unsupported ultrathin film of alpha-phase Al2O3 (corundum, R-3c) consisting of 7 cation layers parallel to (0001), indexed on a 4.8 × 4.8 × 13.0 Å cell, 2×2 cell, bare, doped with 2 Ca for Al and 1 O vacancy per 78 Å² cell, dopants in the outermost cation layer
functional: r2SCAN+rVV10
remark: not checked against measurements
mean Δ bond vector, doped vs undoped, in cation layer 7 from the dopant-side face: 0.00 angstrom